Calculated properties

crystal & space group & theory & remark & result \\
\hline
RbVNF3 & P4mm & an independent-particle absorption spectrum (r2SCAN, shifted to HSE06's gap) & by direct transitions alone, 2.15 eV above the indirect gap & threshold energy hν for an absorption coefficient of 1 per micron 5.13 eV \\
IrOBr2 & Immm & vdW-DF3-opt2 & - & cell volume per atom 20.7 A^3/atom \\
Rb2NaGaF6 & Fm-3m & r2SCAN & - & ρ 4.26 g cm⁻³; decomposition energy (negative if stable) -51 meV per atom; cohesive energy Ec 4.16 eV/atom \\
ScAlGe & Cmcm & r2SCAN & - & magnetization M 0.00 μB per atom \\